Computed values

When the gas-phase dissociation Ni(PF3)⁻ → Ni + PF3⁻ is calculated with ωB97M-V//ωB97X-D3(BJ) (remark: not checked against measurements; unsure, as CCSD(T) disagrees; the double hybrid and the other functionals disagree), the reaction energy for dissociation at 0 K is 2.16 eV.